Calculated properties

Compound & Symmetry & System & Functional & Remark & Result \\
\hline
OH-terminated α-cristobalite SiO$_{2}$(101) bearing 4.9 single Si–OH groups per square nanometer & - & surface O atom (bonded to H and Si, and to Hf of the adsorbate; level with the adsorbate-free surface's top heavy atom) beside the adsorbed product of the step O-Hf(OiPr)3* + H2O → O-Hf(OH)(OiPr)2* + iPrOH (earlier: Hf(OiPr)4 monomer binds at O-H and loses OiPr as iPrOH), adsorbed at an areal density of 0.61/nm² & PBEsol ΔSCF on r2SCAN+rVV10 geometries & its lab check passed, but had no case like this; the product may have lower forms & BE(O 1s) relative to E$_{vac}$ of the surface prior to adsorption (single-line experimental calibration) 539.31 eV; O 1s chemical shift referenced to the substrate's own O 1s line 1.37 eV \\
gas-phase reaction RuCl3 → RuCl2 + Cl & - & - & a collision-limit estimate on PBE0-D3(BJ) & not checked against measurements; spin-orbit coupling is treated only roughly & upper-bound log10 k(p→∞) at 200 °C, with k in s⁻¹ -11.5; upper-bound log10 k(p→∞) at 300 °C, with k in s⁻¹ -6.8; upper-bound log10 k(p→∞) at 400 °C, with k in s⁻¹ -3.5 \\
gas-phase dissociative electron attachment e⁻ + W(NMe2) → W⁻ + NMe2 & - & - & CCSD(T)//ωB97X-D3(BJ) & not checked against measurements & minimum energy thermochemically required for the reaction at 0 K 2.47 eV \\
an adlayer of atomic Co on Si-terminated CoSi2(111) & - & 1.12 nm² cell & RPBE//rev-vdW-DF2 & not checked against measurements & adlayer formation energy per adsorbate at 0.9/nm², with bulk Co as the reference state -0.38 eV; adlayer formation energy per adsorbate at 2.7/nm², with bulk Co as the reference state -0.24 eV; adlayer formation energy per adsorbate at 5.4/nm², with bulk Co as the reference state -0.09 eV; adlayer formation energy per adsorbate at 8.1/nm², with bulk Co as the reference state 0.03 eV \\
TiN & #225 & I bound to the N vacancy & RPBE on rescaled r2SCAN geometries & not checked against measurements; the small cell strains the interstitial, raising its energy; the small cell strains the trapped impurity, raising its energy & log10 of the vacancy concentration per host atom required to trap 50% of the I at 100 °C -77.6; log10 of the vacancy concentration per host atom required to trap 50% of the I at 400 °C -42.7; log10 of the vacancy concentration per host atom required to trap 50% of the I at 800 °C -26.5 \\
solid Hf(C5H5)2(OMe)Cl & - & molecular crystal, space group Pbca, 8 formula units per primitive cell, hypothetical packing copied from the Ti analogue & PBE0-D4//rev-vdW-DF2 & the same calculation in rev-vdW-DF2 missed its lab check on differences between like compounds & sublimation energy at 0 K without ZPE 96.2 kJ mol⁻¹; enthalpy of sublimation at 298 K, estimated as the static sublimation energy minus 2RT 91.2 kJ mol⁻¹; D4 dispersion contribution to the static sublimation energy 91.9 kJ mol⁻¹ \\
clean Si0.75Ge0.25(001)-2×1 & - & band of the bend of SiH bonded to Ge and two Si (2 modes per cell) at the reacting site after the step GeH4(g) → GeH3* + H* (at the two atoms of one dimer (bare Si and bare Si)), cell area 2.4 nm² & r2SCAN+rVV10 & the product may have lower forms & harmonic frequency ω of the band's lowest-frequency mode 608 cm-1; harmonic vibrational frequency of the band's highest mode 620 cm-1 \\
slab of Si(110) whose top-layer atoms are each capped with one H & - & etch step (*Si)(*SiH)2SiCl + HCl(g) → (*Si)(*SiH)SiCl2 + *SiH2 (HCl breaking the Si-Si chain bond), 1.25 nm² surface cell & transition-state theory on rev-vdW-DF2//r2SCAN+rVV10 & r2SCAN+rVV10 missed its lab check on barriers & common logarithm of the rate in s⁻¹ per empty site for crossing the barrier from the gas at 1 Torr and 25 °C -25.7; common logarithm of the rate in s⁻¹ per empty site for crossing the barrier from the gas at 1 Torr and 250 °C -13.4; common logarithm of the rate in s⁻¹ per empty site for crossing the barrier from the gas at 1 Torr and 600 °C -6.7; log10 of the rate constant in s⁻¹ for passage from the adsorbed state through the TS at 25 °C -19.6; log10 of the rate constant in s⁻¹ for passage from the adsorbed state through the TS at 250 °C -6.1 \\
individual Sn atom on a free-standing 1H-MoS$_{2}$ membrane with a defect cut from its upper face by removing one Mo and three S atoms bonded to it & - & - & r2SCAN+rVV10 & not checked against measurements; leaving the opening costs more & E$_{a}$ for penetration of the sheet from above, from the landing site 0.47 eV; activation energy for passing through the sheet from below, starting from the landing site 0.71 eV \\
3C-SiC & #216 & $\mathrm{N_{C}}$ defect, dopant-favourable growth limit, (Δμ_N, Δμ_C) = (-2.23, -0.59) eV with respect to the elements & r2SCAN with HSE06 band edges + a hydrogenic model with r2SCAN's band mass & not checked against measurements & formation energy at the VBM for charge state 0 0.94 eV \\
substitutional nitrogen impurity (N_O) in amorphous In-Ga-Zn-O of composition In:Ga:Zn = 1:1:2 & - & at an O site with original bond lengths of 1.96, 1.97 and 2.12 Å (Zn–O) and 2.17 Å (In–O) & DD-PBE0 & a learned potential made the glass; not checked against measurements, and a related check on crystals missed; one site in one model & (-/+) charge transition level below the CBM 1.65 eV; (-/+) charge transition level above the VBM 1.73 eV \\
gas-phase dissociation BF3(NCMe) → BF2(NCMe) + F & - & NCMe: acetonitrile & r2SCAN-D4//ωB97X-D3(BJ) & not checked against measurements & dissociation energy at 0 K 5.65 eV \\
hydroxylated monoclinic HfO2(001), with 7.6 bridging OH per nm² & - & surface O atom (bonded to 2 Hf, and to Hf of the adsorbate; 0.6 Å below the adsorbate-free surface's top heavy atom; one of 2 alike) beside the adsorbed product of the step O-H* + Hf(NMe2)4 → O-Hf(NMe2)3* + HNMe2, coverage 0.95 per nm² & r2SCAN+rVV10 & the product may have lower forms & shortest O-Hf bond distance 2.03 Å; longest O–Hf bond 2.15 Å; bond length between surface O and adsorbate Hf 2.16 Å \\
amorphous phase of In-Ga-Zn-O with 2:1:1 cation stoichiometry & - & O atom (neighbours Ga at 1.84 Å (which has 4 O), Zn at 2.01 Å (4 O), In at 2.10 Å (5 O); 2.46 Å from the defect) at an O vacancy (charge +2; the missing O was bonded to 2 In and 1 Zn; nearest metals In at 2.2 Å, Zn at 2.4 Å, In at 2.4 Å, In at 3.1 Å and Zn at 3.2 Å) & LAK on r2SCAN geometries & such values missed their lab check; a learned potential made the glass & electric quadrupole coupling constant C_Q of the O-17 nucleus 3.67 MHz; electric field gradient asymmetry parameter 0.78 \\
non-crystalline Al$_{2}$O$_{3}$ carrying 7.2 fluorine atoms per nm² of surface & - & surface Al atom (bonded to 3 O and F, and to F of the adsorbate; 3.0 Å below the adsorbate-free surface's top heavy atom) beside reacted HF (split into F (on Al) and H (on O)), adsorbed at an areal density of 0.90/nm² & PBEsol ΔSCF on r2SCAN+rVV10 geometries & its lab check passed, but had no case like this; one small patch, and a learned potential made the glass; the surface is metastable, as it has a lower form; its calibration, in a metal, may not carry over; other products may be lower & BE(Al 2p3/2) relative to E$_{vac}$ of the surface prior to adsorption (single-line experimental calibration) 81.28 eV \\
bare Ir(111) slab & - & surface Ir atom (bonded to 9 Ir, and to Ta of the adsorbate; level with the adsorbate-free surface's top heavy atom) beside intact adsorbed TaCl5, adsorbed at an areal density of 0.98/nm² & r2SCAN on r2SCAN+rVV10 geometries & - & Bader charge on Ir in the ground state -0.30 e; q$_{Bader}$(Ir) with the core hole (hole charge included) -0.43 e \\